Calculated properties

Task: estimate the PET-MAD-S 1.6 (machine-learned potential) result for HfPd₂Zn (P6₃/mmc, #194).
Answer: lowest optical phonon at the zone centre (negative if imaginary) 71.66 cm⁻¹